{"compound": "tetragonal PbTiO3", "space_group": "P4mm", "system": "rhodium atom occupying a titanium lattice site", "method": "HSE06", "remark": "less sure for a partly filled d or f shell; the host's gap is unsure", "E(+/0) - E_VBM [eV]": 0.44, "E_CBM - E(+/0) [eV]": 2.68, "E(0/-) - E_VBM [eV]": 0.82, "E_CBM - E(0/-) [eV]": 2.30}
{"compound": "the reaction CH3N(CH3)CH2C(CH3)O* → CH3N(CH3)CH2C(CH2)O* + H* on Ni/Si-terminated NiSi(010) (axes b < a < c)", "method": "rev-vdW-DF2", "remark": "not checked against measurements", "energy change of the surface reaction, each species adsorbed on its own [eV]": 0.51}
{"compound": "amorphous oxide of Ga and Zn in the atomic ratio 1:5", "system": "O atom (bonded to 1 Ga and 3 Zn; 3.11 Å from the defect) at an O vacancy (charge +2; the missing O was bonded to 1 Ga and 3 Zn; nearest metals Zn at 2.3 Å, Zn at 2.4 Å, Zn at 2.5 Å, Ga at 3.1 Å and Zn at 3.4 Å)", "method": "HSE06 on r2SCAN geometries", "remark": "such values missed their lab check; a learned potential made the glass; includes a lasting rearrangement of the glass", "¹⁷O QCC (C_Q) [MHz]": 2.34}
{"compound": "rutile TiO2", "space_group": "P42/mnm", "system": "Cu on Ti's site, net spin 5 μB at charge +2 and 4 μB at charge +1, in a metastable form at charge +1", "method": "HISS", "remark": "the same atoms are lower as another defect; depends on the cell's size; the host also self-traps holes; such values missed their lab check", "vertical optical ionization energy, hole to the valence band, initial charge state +2 [eV]": 2.12}
{"compound": "gaseous BeI2", "system": "name: beryllium diiodide", "method": "G0W0@ωB97X-D3(BJ)//ωB97X-D3(BJ)", "vertical ionization energy from occupied level 1 (counted from the HOMO, degenerate levels as one) [eV]": 10.2}
{"compound": "(001)-oriented SnF4 surface", "system": "reaction Sn(CF3COO)4* → Sn vacancy + Sn(CF3COO)4(g) at a top Sn atom (originally bonded to 6 F), in-plane supercell area: 1.65 nm2", "method": "RPBE//r2SCAN+rVV10", "remark": "not checked against measurements; a state may be metastable", "energy required for desorption of the etch product [eV]": -0.60}
{"compound": "elementary step SiHCl3* → SiCl3* + H* on the Co/Si-terminated CoSi(100) surface precovered by 0.6 iPr-dad nm⁻²", "system": "1.56 nm² cell, iPr-dad: 1,4-diisopropyl-1,4-diazabutadiene", "method": "rev-vdW-DF2", "Si–H distance in the transition state, breaking bond [Å]": 2.66, "imaginary frequency of the transition state (magnitude, rigid slab) [cm-1]": 474, "transition-state net Bader charge of the adsorbate [e]": -0.57, "zero-point vibrational energy correction to the forward reaction barrier [eV]": -0.06}
{"compound": "sphalerite-type ZnS(110) with a 2:1 mix of molecular and dissociated (SH + H) H2S, totaling one molecule per surface Zn", "system": "band of the S-H stretch of hydrogen-bonded SH2 bonded to Zn (the higher in wavenumber of 2 such; one mode per cell) at the reacting site after the step S-H* + MoO2Cl2 → S-MoO2Cl* + HCl, slab model with a cell area of 1.2 nm²", "method": "r2SCAN+rVV10", "remark": "the product may have lower forms", "mean internuclear distance r of the bonds taking part in the stretch [Å]": 1.353, "Cartesian interatomic force constant along the bond [eV/Å²]": 23.1, "H···O hydrogen-bond length [Å]": 2.13}
{"compound": "the transition state in the aqueous cleavage of the Hf-O bond of Hf(OH)3-OTi(OH)3 (a cluster model of doped or mixed HfO2) by acid hydrolysis with H3O⁺", "system": "3 further explicit waters, etchant at 1 mol/L, hydrolysis; at this point: Hf-O breaks", "method": "B3LYP-D4/C-PCM", "length of the Hf–O bond to the leaving group [Å]": 2.863}
{"compound": "polar orthorhombic (Pca21) HfO2 with Sc on 6.25% of the cation sites and compensating vacancies on 1.56% of the O sites", "system": "ε = -1% (biaxial), (111) film, Hf30Sc2O63 SQS supercell, uniform P reversal along the tetragonal-mediated path", "method": "r2SCAN+rVV10", "remark": "not checked against measurements", "ferroelectric switching barrier [meV per formula unit]": 64.4, "relative energy of the reversed state (initial state = 0, dopants not redistributed) [meV per formula unit]": 4.5, "spontaneous polarisation along c, taken as half the switched charge [μC/cm2]": 52.1, "out-of-plane Ps [μC/cm2]": 30.7}
{"compound": "pristine Ni(111)", "system": "ordered monolayer of the alkyne C10H18 (R-C≡CH → RCC* + ½ H2, R = octyl), grafting density 5.5 molecules/nm², 2 per simulation cell", "method": "BEEF-vdW on rev-vdW-DF2 geometries", "remark": "this kind of calculation missed its lab check; such changes were mostly too negative", "overlayer-induced change in work function ΔW [eV]": -1.32}
{"compound": "reaction Ni(iPr-amd)2* → Ni(CH3CH(CH3)NC(CH3)NC(CH3)CH3)(iPr-amd)* + H* on Al/Ni-terminated NiAl(110) precovered with 8.5 H per nm²", "system": "1.64 nm² cell, iPr-amd: N,N'-diisopropylacetamidinate", "method": "rev-vdW-DF2", "remark": "this method missed its lab check on clean surfaces' barriers; the barrier may be far too high, as the path may not begin at the reactant's lowest pose; the surface itself rearranges", "activation barrier relative to the adsorbed reactant [eV]": 0.75}